Calculated properties

When Pd on Mg's site in MgO (Fm-3m) (charge +1, spin 1/2, about D4h symmetry, nucleus: Mg with 6 O at 2.07 to 2.20 Å, 4.24 Å from the atom with the most spin, mean of 4 alike) is calculated with PBEsol on HSE06 geometries (remark: the isotropic part lacks core polarization), the isotropic HFCC of magnesium-25 is -0.70 MHz and the ²⁵Mg axial hyperfine parameter b (A∥ = a + 2b) is -0.11 MHz.